Computed values

trigonal NiPd5(10-10) surface (#164), 4.8 Å thick film
functional: MEAM (force field)
surface energy: 1.54 J/m²

SrPbTe2 (R-3m), (11-20) surface, 4.7 Å film
functional: DFT-PBE
surface energy: 0.28 J/m²